Calculated properties

| crystal | space group | method | saturation magnetization [T] | spin polarization at the Fermi level [%] |
|---|---|---|---|---|
| hexagonal Co6MoV | P-6m2 | r2SCAN | 0.39 | -29 |
| tetragonal In4Ni15Si | P4/mmm | r2SCAN | 0.18 | -67 |